First-principles data

When an O atom (bonded to 2 In and 1 Ga; 3.65 Å from the defect) at an O vacancy (charge +2; the missing O was bonded to 3 In; nearest metals In at 2.5 Å, In at 2.6 Å, In at 2.9 Å, Ga at 3.1 Å and In at 3.2 Å) in non-crystalline In-Ga oxide of metal composition In:Ga = 3:1 is calculated with r2SCAN meta-GGA (remark: such values missed their lab check; a learned potential made the glass; includes a lasting rearrangement of the glass), the nuclear quadrupole coupling constant C_Q of ¹⁷O is -2.88 MHz and the EFG asymmetry parameter η is 0.76.
We ran LAK on r²SCAN geometries on an O atom (bonded to 4 Zn; 3.18 Å from the defect) at an O vacancy holding one H (charge -1; as H on metal; the missing O was bonded to 2 In and 1 Ga; nearest metals In at 1.9 Å, Ga at 1.9 Å, In at 2.4 Å, Zn at 2.6 Å and Zn at 3.3 Å) in amorphous In-Ga-Zn oxide (In:Ga:Zn = 2:1:3) (remark: such values missed their lab check; a learned potential made the glass; it may ionize in a larger cell; metals trap two of the electrons, and in HSE06 such forms are almost never as stable as charge +1) and found that its nuclear quadrupole coupling constant C_Q of ¹⁷O is -2.81 MHz.
When an O atom (bonded to 3 In and 1 Zn; 2.61 Å from the defect) at interstitial H (charge -1; as H on metal; nearest metals In at 1.9 Å, In at 1.9 Å, In at 2.5 Å, In at 3.1 Å and In at 3.4 Å) in amorphous In-Zn oxide (In:Zn = 2:1) is calculated with LAK on r²SCAN geometries (remark: such values missed their lab check; a learned potential made the glass; the structure isn't a minimum in HSE06; usually not the lowest form at this charge; includes a lasting rearrangement of the glass), the nuclear quadrupole coupling constant C_Q of ¹⁷O is 3.03 MHz.
We ran r2SCAN meta-GGA on an O atom (bonded to 3 Zn; 3.52 Å from the defect) at an O vacancy holding two H (charge +2; as one H on metal and a hydroxyl; the missing O was bonded to 4 Zn; nearest metals Zn at 1.9 Å, Zn at 1.9 Å, Zn at 2.3 Å, Zn at 2.9 Å and Zn at 3.1 Å) in non-crystalline Ga-Zn oxide of metal composition Ga:Zn = 1:5 (remark: such values missed their lab check; a learned potential made the glass) and found that its nuclear quadrupole coupling constant C_Q of ¹⁷O is 4.22 MHz and its EFG asymmetry parameter η is 0.60.
When an O atom (bonded to 2 In and 1 Ga; 2.89 Å from the defect) at an O vacancy holding two H (charge 0; as two H on metals; the missing O was bonded to 4 In; nearest metals In at 2.2 Å, In at 2.2 Å, In at 2.3 Å, In at 2.4 Å and Ga at 3.7 Å) in non-crystalline In-Ga oxide of metal composition In:Ga = 2:1 is calculated with r2SCAN meta-GGA (remark: such values missed their lab check; a learned potential made the glass), the nuclear quadrupole coupling constant C_Q of ¹⁷O is 5.08 MHz and the EFG asymmetry parameter η is 0.28.
We ran LAK on r²SCAN geometries on an O atom (bonded to 4 Zn; 2.79 Å from the defect) at an O vacancy with one H 2.1 Å away (charge -1; as H on metal; the missing O was bonded to 1 Ga and 2 Zn; the metals nearest to the vacant site are Ga at 1.5 Å, Zn at 1.6 Å, Zn at 1.9 Å, Ga at 3.3 Å and Zn at 3.4 Å) in a-InGaZnO (In:Ga:Zn = 1:1:4) (remark: such values missed their lab check; a learned potential made the glass; it may ionize in a larger cell; metals trap two of the electrons, and in HSE06 such forms are almost never as stable as charge +1) and found that its nuclear quadrupole coupling constant C_Q of ¹⁷O is 2.34 MHz.
When an O atom (bonded to 5 Zn at 1.93 to 2.16 Å) in non-crystalline In-Zn oxide of metal composition In:Zn = 1:2 (defect-free, quenched sample 4) is calculated with r²SCAN with semicore states (remark: such values missed their lab check; a learned potential made the glass), the nuclear quadrupole coupling constant C_Q of ¹⁷O is 2.93 MHz.
When an O atom (bonded to 2 Ga at 1.83 to 1.84 Å) in amorphous Ga-Zn oxide (Ga:Zn = 2:1) (defect-free, quenched sample 7) is calculated with LAK on r²SCAN geometries (remark: such values missed their lab check; a learned potential made the glass), the nuclear quadrupole coupling constant C_Q of ¹⁷O is -5.55 MHz.
We ran LAK on r²SCAN geometries on an O atom (neighbours Zn at 2.04 Å (which has 4 O), Zn at 2.05 Å (4 O), Zn at 2.07 Å (4 O), In at 2.07 Å (4 O); 2.31 Å from the defect) at an O vacancy (charge +2; the missing O was bonded to 2 In and 2 Zn; nearest metals In at 2.1 Å, In at 2.2 Å, Zn at 2.4 Å, Zn at 2.7 Å and Zn at 3.3 Å) in non-crystalline In-Zn oxide of metal composition In:Zn = 1:1 (remark: such values missed their lab check; a learned potential made the glass) and found that its nuclear quadrupole coupling constant C_Q of ¹⁷O is -4.00 MHz and its EFG asymmetry parameter η is 0.20.
We ran HSE06 on r²SCAN geometries on an O atom (bonded to 2 Ga and 1 Zn; 3.35 Å from the defect) at an O vacancy (charge +2; the missing O was bonded to 2 Ga and 1 Zn; nearest metals Zn at 2.6 Å, Ga at 2.9 Å, Ga at 3.0 Å, Zn at 3.1 Å and Zn at 3.2 Å) in a-InGaZnO (In:Ga:Zn = 1:1:2) (remark: such values missed their lab check; a learned potential made the glass; includes a lasting rearrangement of the glass) and found that its nuclear quadrupole coupling constant C_Q of ¹⁷O is 5.82 MHz.
When an O atom (bonded to 3 Ga at 1.84 to 1.87 Å) in non-crystalline Ga-Zn oxide of metal composition Ga:Zn = 5:1 (defect-free, quenched sample 5) is calculated with r²SCAN with semicore states (remark: such values missed their lab check; a learned potential made the glass), the nuclear quadrupole coupling constant C_Q of ¹⁷O is 4.96 MHz.
We ran r2SCAN meta-GGA on an O atom (bonded to 3 Ga; 2.26 Å from the defect) at interstitial H (charge -1; as a hydroxyl; nearest metals Ga at 2.2 Å, Ga at 2.3 Å, Ga at 2.3 Å, Ga at 2.6 Å and Ga at 2.7 Å) in amorphous In-Ga oxide (In:Ga = 1:5) (remark: such values missed their lab check; a learned potential made the glass; metals trap two of the electrons, and in HSE06 such forms are almost never as stable as charge +1; includes a lasting rearrangement of the glass) and found that its nuclear quadrupole coupling constant C_Q of ¹⁷O is 5.06 MHz and its EFG asymmetry parameter η is 0.50.
When an O atom (bonded to 2 Ga and 2 Zn at 1.88 to 2.30 Å) in non-crystalline Ga-Zn oxide of metal composition Ga:Zn = 1:1 (defect-free, quenched sample 4) is calculated with LAK on r²SCAN geometries (remark: such values missed their lab check; a learned potential made the glass), the nuclear quadrupole coupling constant C_Q of ¹⁷O is -2.74 MHz.
When an O atom (bonded to 1 In and 2 Ga; 2.84 Å from the defect) at interstitial H (charge +1; as a hydroxyl; nearest metals Ga at 2.3 Å, In at 2.4 Å, In at 2.6 Å, Ga at 2.7 Å and In at 2.9 Å) in non-crystalline In-Ga oxide of metal composition In:Ga = 1:2 is calculated with LAK on r²SCAN geometries (remark: such values missed their lab check; a learned potential made the glass), the nuclear quadrupole coupling constant C_Q of ¹⁷O is 5.20 MHz.
We ran LAK on r²SCAN geometries on an O atom (bonded to 4 In; 2.95 Å from the defect) at an O vacancy (charge 0; the missing O was bonded to 3 In; nearest metals In at 1.7 Å, In at 2.1 Å, In at 2.5 Å, In at 3.1 Å and In at 3.1 Å) in amorphous In-Ga-Zn oxide (In:Ga:Zn = 4:1:1) (remark: such values missed their lab check; a learned potential made the glass; it may ionize in a larger cell; the sign means little, as η is near 1) and found that its nuclear quadrupole coupling constant C_Q of ¹⁷O is -1.95 MHz.
When an O atom (bonded to 2 Ga and 1 Zn; 1.81 Å from the defect) at an O vacancy (charge +2; the missing O was bonded to 1 Ga and 2 Zn; nearest metals Ga at 1.9 Å, Zn at 2.6 Å, Zn at 3.0 Å, Ga at 3.0 Å and Zn at 3.6 Å) in amorphous Ga-Zn oxide (Ga:Zn = 1:2) is calculated with r2SCAN meta-GGA (remark: such values missed their lab check; a learned potential made the glass; the sign means little, as η is near 1), the nuclear quadrupole coupling constant C_Q of ¹⁷O is 4.89 MHz and the EFG asymmetry parameter η is 0.98.